compound, symmetry, case, method, electron effective mass [m₀]
orthorhombic GaY3O6, Cmc2_1, at 10 GPa, r2SCAN, 0.52